DFT results

Task: estimate the DFT-PBEsol result for the (111) surface of L12 Fe3Ga in Pm-3m (8.3 Å film).
Answer: surface formation energy 2.2 J m⁻²

Task: estimate the HSEsol result for a sheet of Zr2N2ClBr (remark: doubtful).
Answer: VBM depth below vacuum 7.4 eV